First-principles data

vacancy of Sn beside an adatom of H in free-standing monolayer 1T-SnS2 / r²SCAN+rVV10 with spin–orbit coupling (remark: such values missed their lab check) / transition level ε(+/0) measured from the VBM 1.35 eV / transition level ε(+/0) measured down from the CBM 0.60 eV / (+1/0) charge transition level relative to the vacuum level -5.76 eV / transition level ε(0/-) measured from the VBM 1.39 eV / transition level ε(0/-) measured down from the CBM 0.56 eV / (0/-1) charge transition level relative to the vacuum level -5.72 eV
sinoite (Si2N2O), antisite nitrogen on the oxygen sublattice (N_O), net spin 2 μB at charge +1 and 1 μB at charge 0, in a metastable form at charge 0 / DFT-HSE06 / transition level ε(+/0) measured from the VBM 0.33 eV / transition level ε(+/0) measured down from the CBM 6.26 eV
Cl adsorbed on free-standing single-layer SnO / r²SCAN+rVV10 with spin–orbit coupling (remark: such values missed their lab check) / transition level ε(+/-) measured from the VBM 1.24 eV / transition level ε(+/-) measured down from the CBM 2.16 eV / (+1/-1) charge transition level relative to the vacuum level -4.62 eV
corundum (Al2O3), carbon on the oxygen site (C_O) / r²SCAN with HSE06 band edges (remark: an unsure finite-size correction; the carriers may be the host's own; a charge may not be stable; the host's gap may be too narrow) / transition level ε(5+/4+) measured from the VBM 0.72 eV / transition level ε(5+/4+) measured down from the CBM 7.39 eV
MgAl2O4 spinel [Fd-3m], rhenium on the aluminum site (Re_Al) / r²SCAN with HSE06 band edges (remark: spin-orbit coupling matters here, and is left out; less sure for a partly filled d or f shell; an unsure finite-size correction; the host's gap may be too narrow) / transition level ε(3+/2+) measured from the VBM 0.88 eV / transition level ε(3+/2+) measured down from the CBM 6.30 eV
ordered Hf0.5Zr0.5O2 [Pc], magnesium–lanthanum complex (Mg_Hf–La_Hf), an ordered alloy, in its lowest form at each charge / DFT-r2SCAN (remark: the pair may not be bound; its two charges lie on unlike sites or axes; not checked against measurements) / transition level ε(-/3-) measured from the VBM 0.89 eV / pressure derivative of the (-1/-3) level position above the valence-band maximum 12 meV/GPa / rate of change with pressure of EC − ET for the (-1/-3) level 1 meV/GPa
monoclinic HfO2 [P21/c], nitrogen–titanium complex (N_i–Ti_Hf), net spin 1 μB at charge -2 and 0 μB at charge -3, in a metastable form at charge -2 / DFT-HSE06 (remark: one charge is never the lowest (negative U); the same atoms are lower as another defect) / transition level ε(2-/3-) measured from the VBM 2.85 eV / transition level ε(2-/3-) measured down from the CBM 2.87 eV
InGaZnO4 [P2/m], oxygen–tungsten complex (O_i–W_In), with its cations ordered, on the In site with 6 O neighbours at a mean 2.19 Å, net spin 1 μB at charge +2 and 0 μB at charge +1, in a metastable form at charge +1 / HISS (remark: one charge is never the lowest (negative U); this method missed its lab check) / transition level ε(2+/+) measured from the VBM 1.72 eV / transition level ε(2+/+) measured down from the CBM 2.32 eV
Si2CN4 [Aea2], barium on the silicon site (Ba_Si) / DFT-HSE06 (remark: the host's gap may be too narrow) / transition level ε(0/-) measured from the VBM 1.15 eV / transition level ε(0/-) measured down from the CBM 4.64 eV / transition level ε(-/2-) measured from the VBM 2.01 eV / transition level ε(-/2-) measured down from the CBM 3.77 eV
ordered In0.25Al0.75As [P-43m], carbon on the aluminum site (C_Al), an ordered alloy / G0W0@r²SCAN + r²SCAN relaxation energies (remark: not converged with the cell's size; not checked against measurements) / transition level ε(+/0) measured from the VBM 1.45 eV / transition level ε(0/-) measured from the VBM 1.75 eV
YAl3N4 [Cm], Ba on Al's site, an ordered alloy, on the 2a site with 4 N neighbours at a mean 1.96 Å / DFT-HSE06 (remark: the carriers may be the host's own; a charge may not be stable; the host's gap may be too narrow; not checked against measurements) / transition level ε(+/0) measured from the VBM 0.37 eV / transition level ε(+/0) measured down from the CBM 3.36 eV
cubic SrTiO3 [Pm-3m], vanadium on the titanium site / DFT-HSE06 (remark: less sure for a partly filled d or f shell; the host's gap is unsure; this method missed its lab check) / transition level ε(+/0) measured from the VBM 1.73 eV / transition level ε(+/0) measured down from the CBM 1.60 eV / transition level ε(0/-) measured from the VBM 2.44 eV / transition level ε(0/-) measured down from the CBM 0.89 eV
w-AlN, osmium on the aluminum site (Os_Al), net spin 2 μB at charge -1 and 3 μB at charge -2 / DD-r²SCAN / transition level ε(-/2-) measured from the VBM 4.94 eV / transition level ε(-/2-) measured down from the CBM 1.70 eV
diamond cubic Si [Fd-3m], Sn on Si's site next to Te on Si's site, in its lowest form at each charge / DFT-HSE06 / transition level ε(+/0) measured from the VBM 1.03 eV / pressure derivative of the (+1/0) level position above the valence-band maximum -13 meV/GPa / rate of change with pressure of EC − ET for the (+1/0) level -5 meV/GPa
luzonite-type Ga0.75Al0.25As, rhodium on the aluminum site (Rh_Al), an ordered alloy / DFT-HSE06 (remark: less sure for a partly filled d or f shell; a charge may not be stable) / transition level ε(-/2-) measured from the VBM 1.63 eV / transition level ε(-/2-) measured down from the CBM 0.04 eV
β-Ga2O3 [C2/m], C on O's site next to a vacancy of O, on the O site with 4 Ga neighbours at a mean 2.01 Å and the O site with 3 Ga neighbours at a mean 1.87 Å, net spin 1 μB at charge +3 and 0 μB at charge +2 / DD-r²SCAN (remark: one charge is never the lowest (negative U); the pair isn't bound at some charges) / transition level ε(3+/2+) measured from the VBM 1.93 eV / transition level ε(3+/2+) measured down from the CBM 3.61 eV